| compound | case | functional | remark | shift of the vacuum level from the unmodified surface (against the potential deep in the slab) [eV] |
|---|---|---|---|---|
| AlN(0001), with NH2 on three in four of the top Al atoms and NH3 on the rest, after adsorbing 2.0 HCl per nm² | 1.00 nm² cell | r²SCAN+rVV10 | a rebuilt layer, which a real surface needn't reach; the polar slab has an unscreened field | 0.71 |
| initially bare α-Al2O3(1-102), after replacing 0.8 O per nm² by S | periodic surface cell, 1.22 nm² in area | r²SCAN+rVV10 | - | 0.40 |
| β-Si3N4(0001) (6.0 OH nm⁻², 6.0 NH nm⁻²) covered with 5.3 nm⁻² of adsorbed HCl | periodic surface cell, 1.50 nm² in area | rev-vdW-DF2//r²SCAN+rVV10 | a rebuilt layer, which a real surface needn't reach; the starting surface has a lower form | 0.50 |
| GaN(0001), with NH2 on three in four of the top Ga atoms and NH3 on the rest, after replacing 1.0 NH2 per nm² by Cl | 1.05 nm² cell | HSE06//r²SCAN+rVV10 | the polar slab has an unscreened field | 0.32 |
| initially bare (010) surface of α-MoO3 after O → 2 Cl exchange at 1.5 O sites per nm² | periodic surface cell, 1.29 nm² in area | HSE06//r²SCAN+rVV10 | a rebuilt layer, which a real surface needn't reach; the slab may be too thin | -0.43 |
| initially clean m-ZrO2(001) with 11.2 HF/nm² adsorbed (rearranged structure) | periodic surface cell, 1.07 nm² in area | rev-vdW-DF2//r²SCAN+rVV10 | a rebuilt layer, which a real surface needn't reach | -0.85 |
| H-passivated Si(110) (one H per top Si atom) in which 4.8 H/nm² have been swapped for I | periodic surface cell, 1.25 nm² in area | HSE06//r²SCAN+rVV10 | r2SCAN+rVV10 missed its lab check on level shifts | 0.58 |
| a rearranged form of bare monoclinic HfO2(001), after adsorbing 11.4 HBr per nm² | 1.05 nm² cell | r²SCAN+rVV10 | a rebuilt layer, which a real surface needn't reach | 0.38 |
| initially bare rutile SnO2(110), after replacing 0.8 O per nm² by S | 1.29 nm² cell | RPBE//r²SCAN+rVV10 | sensitive to the slab's thickness | 0.03 |
| initially adsorbate-free anatase TiO2(001) with 3.1 O per nm² swapped for S | periodic surface cell, 1.28 nm² in area | r²SCAN+rVV10 | the starting surface has a lower form | 1.11 |
| bare GaAs(110) following bromine adsorption, 5.9 × 10¹⁴ cm⁻² Br added | periodic surface cell, 1.35 nm² in area | RPBE//r²SCAN+rVV10 | a rebuilt layer, which a real surface needn't reach; r2SCAN+rVV10 missed its lab check on level shifts | 1.12 |
| initially bare tetragonal SrTiO3(001), SrO-ended, after adsorbing 2.5 HF per nm² | 1.21 nm² cell | rev-vdW-DF2//r²SCAN+rVV10 | - | 1.53 |
| OH-terminated MgO(111) (initial bridging hydroxyl density 13.1 nm⁻²) with 9.8 OH/nm² exchanged for Cl | periodic surface cell, 0.92 nm² in area | r²SCAN+rVV10 | a rebuilt layer, which a real surface needn't reach | 3.32 |
| α-quartz SiO2(0001) slab with 9.7 F per nm², in which 0.7 O per nm² had each been exchanged for 2 F | periodic surface cell, 1.44 nm² in area | RPBE//r²SCAN+rVV10 | - | 0.01 |
| F-for-H exchanged 4H-SiC(000-1) (6.1 per nm²) starting from one H on every top C | periodic surface cell, 0.98 nm² in area | RPBE//r²SCAN+rVV10 | a rebuilt layer, which a real surface needn't reach; on the hexagonally stacked one of this polytype's two terraces; r2SCAN+rVV10 missed its lab check on level shifts | 2.21 |
| diamond(100)-(2×1), with one H on each dimer atom, after adsorbing 15.8 O per nm² | periodic surface cell, 1.01 nm² in area | rev-vdW-DF2//r²SCAN+rVV10 | r2SCAN+rVV10 missed its lab check on level shifts | 2.12 |